First-principles data

According to r2SCAN+D4, rhombohedral Ti2AsTe2 (R-3m) has a net spin moment of 0.00 μB/atom.